1. Ca3Ag6SnSi5 (calcium silver tin silicide) [Fmm2, No. 42]: HSE06 mean atomic volume 20.1 A^3/atom